Simulation summary

Q: What does r²SCAN give for monoclinic magnesium gallium niobium oxide MgGa<sub>11</sub>Nb<sub>3</sub>O<sub>24</sub> [Cm]?
A: The D<sub>calc</sub> is 5.38 g cm⁻³, the energy above the convex hull of competing phases is 22 meV atom⁻¹ and the cohesive energy is 5.40 eV atom⁻¹.